When O at a Σ = 11 (332)[1-10] symmetric tilt GB in body-centred cubic Mo (1 solute atom per 0.93 nm²) is calculated with RPBE (remark: the same calculation in r2SCAN missed its lab check), the min E<sub>seg</sub> vs. interstitial solute in bulk Mo (E<sub>seg</sub> < 0: segregation favored) is -2.38 eV.

When interfacial O at coincident Mo(110)/TiN(001) (most stable interstitial configuration, interfacial area of 0.84 nm² per solute, 12:10 surface-cell matching, rotated 26.2°, strains of -1.9% and -4.1% applied to TiN) is calculated with r2SCAN (remark: not checked against measurements; an idealized interface, with no sites tried inside the TiN), the solute trapping energy relative to an interstitial site in bulk Mo, negative if trapped is -2.72 eV.